Calculated properties

formula, case, functional, d(H–C) at the TS (bond formed) [Å], d(Ru–O) at the TS (bond formed) [Å], TS bond length of the O–H bond that is cleaved [Å], "TS bond length r(Ru–C), shortest of 5 bonds broken in the reaction [Å]", length of the longest of 5 scissile Ru–C bonds in the TS geometry [Å], "lower bound on ν‡ (imaginary mode, absolute value) [cm⁻¹]"
α-cristobalite SiO₂(101) with 4.9 single Si-OH groups per nm², "reaction O-Ru(C5H5)(CO)2* + H2O → O-Ru(OH)(CO)2* + CpH (co-reactant's ligand exchange; following O-H* + RuCpEt(CO)2 → O-Ru(C5H5)(CO)2* + C2H6; the grafted Ru is bonded to one O of the surface), surface cell area 1.63 nm²", r²SCAN+rVV10, 1.29, 2.07, 1.32, 2.27, 3.18, 986